First-principles data

At the r2SCAN+rVV10 level, the band of the antisymmetric C-H stretch of CH3 bonded to N (the lower in wavenumber of 2 such; 3 modes per cell) at the reacting site after the step N-H* + Hf(NEtMe)4 → N-Hf(NEtMe)3* + HNEtMe on α-cristobalite SiO2(101) with 4.9 NH2 per nm² (1.6 nm² cell) (remark: one of several forms of this termination; the product may have lower forms) shows a bond length averaged over the stretching bonds of 1.102 angstrom and a Cartesian IFC between the bonded atoms in the bond direction of 27.1 eV/Å². According to PBEsol ΔSCF on r2SCAN+rVV10 geometries, an N atom (bonded to H, and to 3 Ru of the surface) of intact adsorbed NH on clean Ru(0001) (at a coverage of 0.99/nm²) (remark: not checked against measurements) has an E_B(N 1s) + Φ(adsorbate-free surface) − E_B(N 1s of N bonded to 3 H in gas-phase NH3) of -2.47 eV. At the DFT (r2SCAN) level, W_i in monoclinic ordered Sc0.125Al0.875N (Cm, no. 8) (ordered alloy) shows a nearest-neighbour W–N distance, charge state +6 of 1.82 angstrom, a nearest-neighbour W–N distance, charge state +5 of 1.83 angstrom, a nearest-neighbour W–N distance, charge state +4 of 2.02 angstrom, a nearest-neighbour W–N distance, charge state +3 of 2.14 angstrom, a nearest-neighbour W–N distance, charge state +1 of 2.26 angstrom and a nearest-neighbour W–N distance, charge state 0 of 2.19 angstrom. At the ωB97M-V//ωB97X-D3(BJ) level, the gas-phase fragmentation of the GaS anion to S⁻ and neutral Ga (remark: not checked against measurements) shows a reaction energy for dissociation at 0 K of 4.11 eV. According to r2SCAN on HSE06 geometries, Ti_Hf in monoclinic hafnium oxide (P2_1/c, no. 14) (charge -2, spin 1, about C1 symmetry, nucleus: O with 3 Hf at 2.10 to 2.18 Å and 1 Ti at 2.25 Å, 2.25 Å from the atom with the most spin) (remark: in a test radical the isotropic part was over 25% off the all-electron value) has a ¹⁷O A_iso of -0.07 MHz and an anisotropic ¹⁷O hyperfine coupling constant b (A∥ = a + 2b) of -1.03 MHz. At the RPBE on r2SCAN+rVV10 geometries level, Nb/GaS monolayer with one upper-face S monovacancy (one Nb atom, no substrate) (remark: not checked against measurements; the atom pulls one of the sheet's from its place; leaving the opening costs more) shows an energy barrier for passing through the monolayer from its lowest-energy site of 2.83 eV. At the one-shot HSE06 on r2SCAN+rVV10 orbitals and geometries level, an unsupported 2-cation-layer ZrO2 (-111) slab cleaved from the monoclinic P21/c phase (clean slab with optimized in-plane lattice vectors, areas as cleaved) (remark: not checked against measurements; the k-mesh can miss a band edge) shows a VBM depth below the mean vacuum level of the two faces of 7.97 eV, an electron affinity χ (two-surface average) of 2.27 eV and a calculated bandgap energy (counting any surface states) of 5.69 eV. According to r2SCAN-D4//PBE0-D3(BJ), the gas-phase reaction AlH2(nPr) → AlH3 + propene (remark: the same calculation in ωB97M-V missed its lab check; the saddle lies below the separated products) has a single-step enthalpy barrier at 298 K of 84.4 kJ mol⁻¹. At the DFT (r2SCAN) level, interstitial H (charge 0; as H on metal; nearest metals Zn at 2.0 Å, Ga at 2.5 Å, Zn at 2.6 Å, Ga at 2.8 Å and Ga at 3.2 Å) in InGaZnO4 with an amorphous structure (remark: not checked against measurements; a learned potential made the glass; the structure isn't a minimum in HSE06; this form is never the stable one in HSE06) shows a square root of the second central moment of the full EPR spectrum due to In, Ga and H hyperfine interactions of 20.8 mT, a root-mean-square width of the entire electron spin resonance spectrum arising from indium, gallium and hydrogen hyperfine interactions (neglecting the nucleus that broadens it most) of 5.6 mT and an unpaired-spin participation ratio relative to the cell size (about 170 atoms) of 0.025. At the r2SCAN+rVV10 level, the reaction Al-N + NH3 → Al-NH2 + H-N of one molecule with one Al-N bond in amorphous-phase AlN (at one 1.84 Å bond picked as typical, with the attacked Al bonded to 4 N, and the leaving N to 4 Al at angles of 85°, 126° and 129° to the bond, with the molecule beside it, before it reacts) (remark: a learned potential made the glass; other bonds change too) shows a distance between the attacked Al and the leaving N of 1.88 angstrom, an Al–N distance (attacked atom to the molecule's N) of 2.01 angstrom, a separation of the migrating hydrogen from the molecule-derived nitrogen of 1.02 angstrom and a d(N_leaving–H_transferred) of 3.64 angstrom. According to r2SCAN+rVV10 with PBEsol's Born charges and ε∞, (Al, F) co-doped rutile TiO2 with 1 Al replacing Ti and 1 F replacing O in 8 formula units (monodomain (001) epilayer, -2% biaxial strain, most stable arrangement identified, sp. gr. Cm, ideal rutile crystal axes a ≤ b, constant-strain conditions at 0 K) (remark: this method missed its lab check; undoped rutile TiO2 comes out much too soft) has a smallest principal static dielectric constant ε_s,min of 62.8, an intermediate principal component of the diagonalized static dielectric tensor of 88.1 and a largest principal static dielectric constant of 108. At the DFT (r2SCAN) level, interstitial N at the Σ7 (321)[-111] symmetric tilt grain boundary in CsCl-type NiAl (areal solute density 1.09 atoms/nm²) (remark: not checked against measurements) shows a segregation energy relative to the equivalent site in bulk NiAl (negative if bound), most stable site of -1.15 eV. According to scalar-relativistic r2SCAN, an isolated neutral Zn–Y atom pair (lowest unrestricted SCF solution located) has a ⟨S²⟩ value at R = 2 Å of 3.76, a ⟨S²⟩ value at R = 2.2 Å of 3.76, a ⟨S²⟩ value at R = 2.4 Å of 3.76, a ⟨S²⟩ value at R = 2.6 Å of 3.76 and a ⟨S²⟩ value at R = 2.8 Å of 1.35. According to rev-vdW-DF2, the surface reaction CH2NC(ads) → CH2(ads) + CN(ads) on Mo/N-terminated β-Mo2N(001) has a N-C bond length in the transition state (breaking bond) of 2.22 angstrom, a ν_imag of the transition state (magnitude, slab frozen) of 268 cm⁻¹, a Q_ads^TS (Bader, net) of -1.41 e and a ZPE(TS) − ZPE(reactant state) of -0.12 eV. At the HSE06 (partly with r2SCAN force constants) + T-matrix and Boltzmann transport level, O_C in 4H-silicon carbide (P6_3mc, no. 186) (4H polytype, C(h) site, q = +1, 1 unpaired electron, no phonon-carrier scattering, directionally averaged) (remark: the same calculation in r2SCAN missed its lab check on dopants that give free carriers; the defect's scattering is probably a little low; leaves out scattering by the defect's spin or reorientation; from a small supercell, whose images affect the defect strongly) shows a concentration of defects at which the phonon thermal conductivity at 300 K falls by 10% of 4.7e+18 cm^-3 and a concentration of defects at which the phonon thermal conductivity at 300 K falls by 50% of 7.9e+19 cm^-3. At the DFT (r2SCAN) level, an O atom (bonded to 1 In, 1 Ga and 1 Zn; 2.76 Å from the defect) at interstitial H (charge -1; as a hydroxyl; nearest metals In at 2.4 Å, Zn at 2.5 Å, In at 2.6 Å, Zn at 2.6 Å and Ga at 3.5 Å) in amorphous indium gallium zinc oxide with an atomic ratio of In:Ga:Zn = 1:1:4 (remark: such values missed their lab check; a learned potential made the glass; it may ionize in a larger cell; metals trap two of the electrons, and in HSE06 such forms are almost never as stable as charge +1) shows a ¹⁷O QCC (C_Q) of 5.54 MHz and a η_Q of 0.55. At the PBE0-D4//rev-vdW-DF2 level, solid Sn(C14H22N2) (molecular crystal, space group Cmcm, 2 formula units per primitive cell) (remark: the same calculation in rev-vdW-DF2 missed its lab check on differences between like compounds) shows a magnitude of the static lattice energy (vibrations neglected) of 117.0 kJ mol⁻¹, a heat of sublimation at 298 K of 114.1 kJ mol⁻¹ and a ΔE_disp (D4 part of the static sublimation energy) of 121.4 kJ mol⁻¹. According to optB88-vdW//rev-vdW-DF2, Ni(CO)2 adsorbed on Ni-terminated δ-Ni2Si(100) (axes b < a < c) (remark: the same calculation in rev-vdW-DF2 missed its lab check) has a formation energy (reference phases: Ni(s), CH4(g), H2O(g), H2(g)) of 2.10 eV. According to ωB97M-V//ωB97X-D3(BJ), the gas-phase dissociation nHexNH2⁺ → CH3CH2CH2CH2CH2CHNH2⁺ + H (parent molecule: hexylamine) (remark: not checked against measurements) has a reaction energy for dissociation at 0 K of 0.77 eV. At the HISS level, nitrogen replacing a dangling-bond silicon atom back-bonded to three silicon atoms close to the Si(001)–Al2O3 interface (depth 0.6 Å in the Si, lower (001) face against Al2O3, interface 2) (remark: one site in one model; shallow levels aren't counted) shows a q for all E_F within the Si band gap of 0.00 e. At the ωB97M-V/SMD//B3LYP-D4 with no outer waters level, the reaction [Ti(OH)4(H2O)2] + C6H9N3O2 ⇌ [Ti(C6H8N3O2)(OH)3] + 3 H2O in aqueous solution (ligand, in any protonation state: L-histidinate) (remark: not checked against measurements, and ωB97M-V/SMD's mean absolute error on binding constants is 8.1 log units) shows a log_10 K (25 °C) of 13.3 and a standard Gibbs energy of reaction (Δ_rG°) at 25 °C of -75.9 kJ mol⁻¹. At the r2SCAN on r2SCAN+rVV10 geometries level, a C atom (bonded to 3 H and Si; one of 2 alike) of intact adsorbed SiMe2(NMe2)2 on clean Cu(111) (at a coverage of 1.14/nm²) (remark: the hole is probably overscreened in this small cell) shows a Bader atomic charge q(C) in the core-hole final state, hole charge counted of -1.46 e and a core-hole-induced increase in the adsorbate's Bader electron count (overestimates CT) of 0.43. According to rev-vdW-DF2, CH2F2(ads) → CHF2(ads) + H(ads) on the Rh(111) surface (remark: this method missed its lab check) has an E_a from the adsorbed reactant of 0.67 eV and an apparent activation energy relative to the gas-phase reactant of 0.45 eV. According to r2SCAN-D4//ωB97X-D3(BJ), dissociative electron attachment to gas-phase HfCl3(OCH2CF3) forming OCH2CF3⁻ and HfCl3 (remark: not checked against measurements) has a minimum energy thermochemically required for the reaction at 0 K of 2.84 eV. According to optB88-vdW//rev-vdW-DF2, SiF2I2 on Si-terminated Mo3Si(110) (remark: the same calculation in rev-vdW-DF2 missed its lab check; some starts fell apart, so it may be short-lived) has an E_ads (negative if bound) of -1.73 eV and a formation energy referenced to gas-phase HF, SiH4, HI and H2 of -5.62 eV. At the HSE06+rVV10 on r2SCAN+rVV10 geometries level, In single atom + V_S(top) + V_S(bottom), nearest pair, in free-standing 1T-TiS2 monolayer (remark: the same calculation in r2SCAN+rVV10 missed its lab check; includes a lasting relaxation of the sheet; the empty opening is metastable; a site away from the opening is lower) shows an E_bind at the most favourable binding site, free-atom reference, positive when bound of 3.09 eV and a most favourable site energy, adatom on the perfect sheet taken as zero of -0.30 eV. At the LAK with a full core hole on r2SCAN geometries level, an O atom (neighbours Zn at 1.89 Å (which has 4 O), Zn at 1.98 Å (4 O), In at 2.08 Å (6 O), In at 2.32 Å (6 O)) in amorphous indium gallium zinc oxide with an atomic ratio of In:Ga:Zn = 5:1:3 (undefected host, quenched structure no. 3, broadening width 1 eV, energies corrected to reproduce the experimental peak in ZnO) (remark: not checked against measurements; a learned potential made the glass) shows an O K-edge σ_abs at peak 1 of 4 of 0.81 Mb, a cross section at the 2nd of 4 maxima in the O K-edge NEXAFS of 0.79 Mb, an absolute height of the 3rd of 4 oxygen K-edge absorption peaks of 0.73 Mb and a maximum cross-section of the 4th of 4 peaks in the O K-edge absorption spectrum of 0.37 Mb. According to HSE06 on r2SCAN geometries, W interstitial at the Lomer dislocation in cubic silicon (Si) (Fd-3m, no. 227) (Burgers vector 1/2⟨110⟩, line along ⟨110⟩, glide plane (001), core structure: 5/7 ring, one defect per 15.4 Å of line) (remark: the same calculation in r2SCAN missed its lab check; the crystal between the cell's cores is strongly sheared) has a defect–dislocation interaction energy at defect charge q = 0, with attraction counted as positive of 1.20 eV. According to harmonic transition-state theory on optB88-vdW//rev-vdW-DF2, the reaction MoO2(acac)* → MoO(acac)* + O* on Mo(111) (acac: acetylacetonate) (remark: the same calculation in rev-vdW-DF2 missed its lab check on barriers) has a 200 °C forward rate constant, log10(k/s⁻¹) of 5.0, a 300 °C forward rate constant, log10(k/s⁻¹) of 6.4, a 400 °C forward rate constant, log10(k/s⁻¹) of 7.3 and a log10 of the reverse rate constant in s⁻¹ at 300 °C, per site at unit coverages of 5.5. According to r2SCAN+rVV10, the reaction Ge-O + H2 → Ge-H + H-O of one molecule with one Ge-O bond in amorphous GeO2 (mean over 3 typical bonds) (remark: this method missed its lab check on reaction energies; a learned potential made the glass; reducing the cations instead may be far more favourable) has an energy of the product minus that of the free molecule plus the empty glass of 0.39 eV. At the DD-PBE0 level, amorphous In-Zn-O (In:Zn = 1:3) containing one interstitial O2 molecule (remark: a learned potential made the glass; not checked against measurements, and a related check on crystals missed) shows a standard deviation of the defect transition level between charge states 0 and -2 across sites neighbouring voids of 0.18 eV, a standard deviation of the defect transition level between charge states 0 and -1 across sites neighbouring voids of 0.35 eV and a standard deviation of the defect transition level between charge states -1 and -2 across sites neighbouring voids of 0.14 eV. According to DFT-PBEsol, centrosymmetric orthorhombic (Pbcn) HfO2 with Te dopants on 6.25% of the metal sites (stress-free, Hf30Te2O64 SQS supercell, one configuration) (remark: not checked against measurements) has an E − E_Pca2_1 of 66.8 meV per formula unit.